[r²SCAN] germanium-I, (P_Ge–Sb_Ge) defect complex, ground-state configuration in each charge state (remark: the pair may not be bound): triply degenerate eigenvalue of the elastic dipole tensor (q = +2, EF = Ev, > 0 for dilatation of the crystal) = 5.3 eV